Computed values

At the DFT (LDA) level, the neutral H interstitial (H$_\text{i}$) in trigonal Pd$_2$Si (palladium silicide) [#157] (supercell size: 27 atoms, chemical potential limit: Pd-rich) (remark: doubtful: it includes the strain energy of another functional's geometry) shows an E$_{form}$ of 0.04 eV.
According to MS2, the (100) surface of anhydrite (CaSO4) [Cmcm] (10.5 Å film) has a conduction band minimum below the vacuum level of 1.51 eV.
At the RPBE level, S substituting for O (next to 1 Hf, 1 Ti and 1 Zr) in Hf2ZrTiO8 [C222] (1 in 32) (remark: doubtful: it includes the strain energy of another functional's geometry) shows a substitution energy E$_{sub}$ of 3.98 eV.
According to DFT-r2SCAN, monoclinic Al$_3$PSbAs [#8] (remark: doubtful) has an effective mass of electrons of 0.33 m_0.
At the PBE+D3 level, the (010) face of monoclinic NaOH (11.8-Å-thick slab) shows a conduction band minimum below the vacuum level of 1.02 eV.
According to DFT-PBEsol, monoclinic Ti$_5$MoIr$_6$ intermetallic [#6] has a lattice parameter along the a axis of 5.408 Å, a lattice constant b of 4.432 Å and a lattice parameter c of 7.419 Å.
At the HSE06@PBE level, the (010) surface of Rb4PdPtC4 [C2/m] (8.0 Å film) shows a computed energy band gap of 1.62 eV.
At the DFT-HSE06 level, a Pb atom occupying an In lattice site (Pb$_\text{In}$) (next to 1 In and 3 Te) in hexagonal ordered InTe$_{0.5}$Se$_{0.5}$ [#186] (1 out of 16) (remark: doubtful) shows a total magnetization of the cell of 0.000 Bohr magnetons and a maximum local spin moment of 0.000 Bohr magnetons.
According to DFT (LDA), AlIn3O6 [R3] (remark: doubtful) has a hole conductivity effective mass (directional harmonic mean) of 2.257 m_0.
According to DFT-PBE, rhombohedral Hg$_2$PBr [#160] has a density of states within about 0.2 eV of the Fermi energy of 0.129 states/eV per atom.
Measurements on the (110) surface of GaP (F-43m) find a surface energy of 1.9 J/m² (zinc-blende, (110) face). According to DFT-PBEsol, the (110) face of GaP (gallium phosphide) (7.7-Å-thick slab) has a specific surface energy of 0.87 J m-2.
According to SevenNet-0 (machine-learned potential), Si substituting for P in NbPO5 [P4/nmm] (1 in 4) has a substitution energy E$_{sub}$ of 0.08 eV.
At the PBE+D3(BJ) level, an atomically thin sheet of monoclinic HfPt$_2$SSe$_5$ [#8] (2 monolayers) (remark: doubtful: the cells may differ in a second way, such as a distortion that only some of them made, so their differences needn't come from the stated change) shows a thickness between the outermost atoms of 8.969 Å and a mean interlayer spacing ⟨d⟩ of 5.583 Å.
According to DFT-PBEsol, a neutral Al vacancy (site 3 of 3) in GaAlN2 [Cm] (24-atom cell) (remark: doubtful: the moment doesn't fit the electron count, so bands are partly filled on this k-mesh) has a total magnetization of the cell of 1.181 Bohr magnetons and a maximum local spin moment of 0.413 Bohr magnetons.
At the r2SCAN+D4 level, the (11-20) face of rhombohedral Li$_4$AgCuSb$_2$ (lithium silver copper antimonide) [#160] (4.6-Å-thick slab) shows a conduction band minimum below the vacuum level of 2.66 eV.
At the DFT-PBE level, the (001) face of tetragonal ordered Hf$_{0.5}$Zr$_{0.5}$N [#141] (4.6-Å-thick slab) shows an E$_{vac}$ − E$_F$ of 2.76 eV.
At the PW91+SOC level, monoclinic ordered Zr$_{0.5}$Ti$_{0.5}$Si [#11] shows a density of states within about 0.2 eV of the Fermi energy of 0.306 states/eV per atom.
According to HSE06@PBE, the (0001) face of rhombohedral Y$_2$O$_3$ (yttrium oxide) [#167] (10.0-Å-thick slab) has an ionisation energy of 4.78 eV.
At the DFT-PBE level, a sheet of BC15 (middle pair) (remark: doubtful: it includes the strain energy of another functional's geometry) shows an E(pair) − E(isolated defects) of -0.004 eV.
When TiO2 (phase not stated) is measured, the electron affinity is 4.1 eV (from conduction band minimum versus vacuum). At the DFT (LDA) level, the (100) face of TiO$_2$(B) (5.9-Å-thick slab) shows a conduction band minimum below the vacuum level of 5.03 eV.
At the DFT (LDA) level, the neutral Cu interstitial (Cu$_\text{i}$) in monoclinic InGa$_2$Al$_3$As$_6$ (indium gallium aluminum arsenide) [#6] (24 atoms/cell) shows a computed largest eigenvalue gap in the neighborhood of the Fermi level of 0.403 eV and a computed energy of the lowest unoccupied state relative to the highest occupied state of 0.000 eV.
According to rSCAN, the (010) face of loellingite FeAs$_2$ (11.7-Å-thick slab) (remark: doubtful) has a conduction band minimum below the vacuum level of 5.10 eV.
At the DFT-PBE level, the (100) face of tetragonal Sc$_2$Ni$_2$Sn intermetallic [#127] (10.7-Å-thick slab) shows an E$_{vac}$ − E$_F$ of 3.24 eV.
In experiments on undoped SiC (α, P63mc), the band gap is 2.99 eV (300 K). According to DFT-PBE, a P atom occupying a Si lattice site (P$_\text{Si}$) in rhombohedral SiC [#166] (1 out of 14) has a computed largest eigenvalue gap in the neighborhood of the Fermi level of 0.322 eV and a computed energy of the lowest unoccupied state relative to the highest occupied state of 0.000 eV.
According to DFT-r2SCAN, a sheet of W2Se3Te [Pmc21] (1 layer) (remark: doubtful) has a conduction band minimum below the vacuum level of 3.75 eV.
At the DFT-r2SCAN level, triclinic SnCSi$_{22}$ [#1] (remark: doubtful) shows an effective mass of electrons of 0.29 m_0.
At the DFT-PBEsol level, an Y atom occupying a La lattice site (Y$_\text{La}$) in hexagonal LaCu$_2$ intermetallic [#191] (1 out of 12) shows a density of states within about 0.4 eV of the Fermi energy of 0.651 states/eV per atom.
According to PBE+D3(BJ), an atomically thin sheet of monoclinic MoSSe [#12] (1-layer-thick film) has an effective mass of electrons of 0.52 m_0.
At the DFT-PBE level, the (001) face of orthorhombic MoPt$_2$ intermetallic [#71] (12.5-Å-thick slab) shows a density of states within about 0.2 eV of the Fermi energy of 0.887 states/eV per atom.
According to r2SCAN+D4, CdSiBi2 [I-42d] has a cell volume per atom of 33.2 Å^3/atom.
According to rev-vdW-DF2, the (100) face of tetragonal Co$_2$ZrSi$_2$ (cobalt zirconium silicide) [#139] (5.6-Å-thick slab) (remark: doubtful: it includes the strain energy of another functional's geometry) has a specific surface energy of 2.84 J m-2.
At the DFT-PBEsol level, the (100) face of B19 MoPt (9.0-Å-thick slab) shows a density of states within about 0.2 eV of the Fermi energy of 0.976 states/eV per atom.